Calculated properties

DFT (r2SCAN) gives a Zn atom (neighbours O at 2.03, 2.06, 2.10, 2.13 and 2.22 Å; H at 1.83 Å; nearest metal Ga at 2.86 Å; 1.83 Å from the defect) at interstitial H (charge 0; as H on metal; nearest metals Zn at 1.7 Å, Zn at 1.8 Å, Ga at 2.9 Å, Zn at 3.4 Å and Zn at 3.5 Å) in a-InGaZnO4 obtained at a quenching rate of 3 K ps⁻¹ (remark: a learned potential made the glass; this form is never the stable one in HSE06) a s-projected atomic spin population (PAW sphere) of -0.008 electrons, an on-site p spin magnetisation within the PAW radius of -0.003 electrons and a d-orbital spin population in the atom's PAW sphere of 0.064 electrons.